| Compound | Symmetry | Theory | Heat of formation [eV/atom] |
|---|---|---|---|
| BaZrAs₂ | R3̄m, #166 | r²SCAN+rVV10 | -1.3 |
| Ag₂InSn | P4/mmm, #123 | r2SCAN | 0.1 |